Simulation summary

[r²SCAN] MgCu₄P₂ in R-3m, no. 166: bulk modulus K = 107 GPa